According to r²SCAN+U, barium cobalt platinum oxide (Ba2CoPtO6) [P-3m1] has a net magnetization of 0.00 μB/atom. At the r²SCAN+rVV10 level, Ga4SeS3 [P3m1] shows a net magnetization of 0.00 μB/atom. According to r2SCAN, Na2BF3(BF4)2 [P1] has a net magnetization of 0.00 μB/atom. At the r2SCAN level, iron osmium boride (FeOsB4) [Pmn21] shows a net magnetization of 0.00 μB/atom. At the r²SCAN+U level, cobalt manganese fluoride (CoMn2F6) [C2/c] shows a net magnetization of 0.78 μB/atom. At the r²SCAN+U level, Mn2OF3 [Cmcm] shows a net magnetization of 1.50 μB/atom. At the r2SCAN level, cobalt nickel germanide (CoNi2Ge3) [P63/mmc] shows a net magnetization of 0.00 μB/atom. At the r2SCAN level, Li3VS4 [I-42m] shows a net magnetization of 0.00 μB/atom. According to r2SCAN, uranium tantalum nitride (UTa2N2) [R-3m] has a net magnetization of 0.42 μB/atom. At the r²SCAN+U level, barium iron oxide (BaFe2O3) [Imm2] shows a net magnetization of 0.00 μB/atom. At the r2SCAN level, PbHgF8 [C2/m] shows a net magnetization of 0.00 μB/atom. At the r2SCAN level, intermetallic GdNiIr4 [Pmmm] shows a net magnetization of 1.14 μB/atom. At the r²SCAN+rVV10 level, silver tantalum chloride (AgTaCl7) [P-1] shows a net magnetization of 0.00 μB/atom. According to r²SCAN+rVV10, TlCdSbTe3 [R3m] has a net magnetization of 0.00 μB/atom. According to HSE06, Li2ZnSiS4 [I-4] has a net magnetization of 0.00 μB/atom. According to r²SCAN+U, Cs4Fe3I5O24 [P2/m] (remark: the magnetic order is undecided) has a net magnetization of 0.13 μB/atom. According to r2SCAN, Bi2SiTeO8 [P-1] has a net magnetization of 0.00 μB/atom. According to HSE06, barium silver lead sulfide (BaAg2PbS3) [R-3m] has a net magnetization of 0.00 μB/atom. At the r2SCAN level, Ag3TaS4 [Pmn21] shows a net magnetization of 0.00 μB/atom. According to PBE0, SbCN3 [R-3c] has a net magnetization of 0.00 μB/atom. According to r2SCAN, intermetallic Rh2VGa [Fm-3m] has a net magnetization of 0.00 μB/atom. At the r²SCAN+rVV10 level, HgAl2Te4 [P21/m] shows a net magnetization of 0.00 μB/atom. At the r²SCAN+U level, chromium osmium oxide (CrOsO4) [P21/c] shows a net magnetization of 0.00 μB/atom. At the r2SCAN level, Ta2B [I4/mcm] shows a net magnetization of 0.00 μB/atom.